| compound | symmetry | functional | result |
|---|---|---|---|
| Ba2Ag3In5 | P-4m2 | r2SCAN | average Ba Bader charge 1.28 e; average Ag Bader charge -0.47 e; average In Bader charge -0.23 e |
| NpNiCeO6 | #163 | r2SCAN+U | enthalpy of formation -2.86 eV/atom |
| PdLa8As3Te4 | #166 | r2SCAN+rVV10 | La 5d projected DOS at the Fermi level (states/eV per La atom) 0.74; La 4f projected DOS at the Fermi level (states/eV per La atom) 0.077; Pd 4d projected DOS at the Fermi level (states/eV per Pd atom) 0.078; As 4s projected DOS at the Fermi level (states/eV per As atom) 0.002; As 4p projected DOS at the Fermi level (states/eV per As atom) 0.065; Te 5s projected DOS at the Fermi level (states/eV per Te atom) 0.004 |
| half-Heusler SnPdHf | - | r2SCAN | incompressibility 135 GPa |
| PbSrCs2Cl6 | #225 | r2SCAN+rVV10 shifted to the HSE06 gap | RI (long-wavelength limit) 1.72; clamped-ion dielectric permittivity ε(∞) 2.94; 589 nm refractive index 1.75; ν_d 31; direct absorption onset at α = 1 μm⁻¹ 5.28 eV; calculated absorption threshold measured from the band-gap energy 0.01 eV |
| ScKCs2Sb2 | #72 | r2SCAN+rVV10 shifted to the HSE06 gap | RI at 589 nm (along a) 2.86; n_b(589 nm) 3.01; refractive index for 589 nm light polarised parallel to the c-axis 3.26 |
| CuC12N4H8Br2 | #2 | r2SCAN+rVV10 | d_NN(C–H) 1.08 Å; d_NN(C–N) 1.16 Å; smallest carbon–carbon separation d_min 1.38 Å; d_NN(Cu–N) 1.99 Å; d_NN(Cu–Br) 2.44 Å |
| CdTl2CsF5 | #71 | r2SCAN+SOC | hole-band spin splitting 0.00 meV; α (VB spin splitting) 0.00 eV Å; energy separation of the spin-split conduction bands 0.00 meV; spin-splitting parameter α of the conduction band 0.00 eV Å |